Computed values

1. Y2SnC in P6_3/mmc, (11-20) facet, thickness t = 3.6 Å: GGA-PBEsol specific surface energy 1.05 J/m^2
2. RbK2PtO4 in I-4m2, (100) facet, thickness t = 6.3 Å: HSE (remark: doubtful: it includes the strain energy of another functional's geometry) specific surface energy 0.41 J/m^2
3. Pt3Cu4 in I4/mmm, (100) surface, 6.8 Å film: r²SCAN+SOC (remark: doubtful: it includes the strain energy of another functional's geometry) specific surface energy 1.91 J/m^2
4. Sn2Ge3Se2Te3 in R3m, (11-20) facet, thickness t = 6.3 Å: SCAN (remark: doubtful: it includes the strain energy of another functional's geometry) specific surface energy 0.36 J/m^2
5. Mg3CuAl3Ge2 in P-62m, (10-10) facet, thickness t = 17.4 Å: r²SCAN+D3(BJ) specific surface energy 1.06 J/m^2
6. ThIrSi3 in I4mm, (100) facet, thickness t = 6.4 Å: HSE (remark: doubtful: it includes the strain energy of another functional's geometry) specific surface energy 1.48 J/m^2
7. ZrBi in P2_13, (001) facet, thickness t = 5.8 Å: r²SCAN+rVV10+SOC (remark: doubtful: it includes the strain energy of another functional's geometry) specific surface energy 0.56 J/m^2
8. Nb2Ru6B in Fm-3m, (111) facet, thickness t = 9.1 Å: GGA-PBEsol specific surface energy 2.99 J/m^2
9. MoPt2 in Immm, (100) facet, thickness t = 6.9 Å: PET-MAD-S 1.6 (machine-learned potential) specific surface energy 2.76 J/m^2
10. Ru2ZnO6 in P42/mnm, (100) surface, 9.1 Å film: MACE-MPA-0 (machine-learned potential) specific surface energy 0.72 J/m^2
11. RhPt3 in R-3m, (11-20) facet, thickness t = 5.5 Å: HSE (remark: doubtful: it includes the strain energy of another functional's geometry) specific surface energy 2.19 J/m^2
12. TiTa4W5 in P4/mmm, (110) facet, thickness t = 4.5 Å: HSE (remark: doubtful: it includes the strain energy of another functional's geometry) specific surface energy 3.12 J/m^2
13. Ta5WMo6 in Immm, (001) facet, thickness t = 20.3 Å: PET-OMat-S (machine-learned potential) specific surface energy 2.64 J/m^2
14. CuGaSTe in Cc, (010) surface, 12.0 Å film: r²SCAN specific surface energy 0.39 J/m^2
15. YRh2Bi2 in Pmmn, (010) facet, thickness t = 9.5 Å: rev-vdW-DF2 (remark: doubtful: it includes the strain energy of another functional's geometry) specific surface energy 0.91 J/m^2
16. NbRhAl2 in P4/mmm, (110) surface, 4.1 Å film: HSE (remark: doubtful: it includes the strain energy of another functional's geometry) specific surface energy 1.89 J/m^2
17. CaLa2P in R-3m, (11-20) facet, thickness t = 6.0 Å: HSE (remark: doubtful: it includes the strain energy of another functional's geometry) specific surface energy 0.78 J/m^2
18. discandium carbide (Sc2C) in R-3m, (10-11) facet, thickness t = 14.1 Å: PET-OMat-S (machine-learned potential) specific surface energy 1.21 J/m^2
19. CaMgGe in Pnma, (100) facet, thickness t = 11.1 Å: DFT-LDA (remark: doubtful: it includes the strain energy of another functional's geometry) specific surface energy 1.06 J/m^2
20. RhCo in I4_1/amd, (100) facet, thickness t = 3.6 Å: DFT-LDA (remark: doubtful: it includes the strain energy of another functional's geometry) specific surface energy 3.18 J/m^2
21. HfCu2In in Fm-3m, (110) facet, thickness t = 4.5 Å: WC (remark: doubtful: it includes the strain energy of another functional's geometry) specific surface energy 1.71 J/m^2
22. HfZr3N2 in Amm2, (010) surface, 3.8 Å film: GGA-PBEsol specific surface energy 2.23 J/m^2
23. Ti5Nb in Amm2, (010) facet, thickness t = 4.9 Å: GGA-PBEsol specific surface energy 1.93 J/m^2
24. Mg4IrPtAl2 in P-6m2, (11-20) facet, thickness t = 8.6 Å: GGA-PBEsol specific surface energy 1.40 J/m^2